1. GdOCl (space group #129): GGA-PBE cell volume per atom 17.8 A^3/atom
2. SrVH$_2$O (space group #140): r²SCAN enthalpy of formation -1.40 eV/atom